GGA-PBEsol predicts that Sc randomly substituted for Al in ScAl (space group Pm-3m, no. 221) (defect-to-lattice-site ratio 6.1:100, corresponding to 12% of the aluminum positions) has a minimum interatomic distance r_min for Al-Al pairs of 3.06 Å, a shortest Al–Sc distance of 2.79 Å and a minimum interatomic distance r_min for Sc-Sc pairs of 2.88 Å. GGA-PBEsol gives randomly placed Al vacancies in NiAl (space group Pm-3m) (11.8 per 100 lattice sites, or 24% of the Al sites) (remark: many defects may have changed form on relaxing; not fully relaxed) a minimum interatomic distance r_min for Al-Al pairs of 2.54 Å, a shortest Al–Ni distance of 2.28 Å and a minimum interatomic distance r_min for Ni-Ni pairs of 2.31 Å.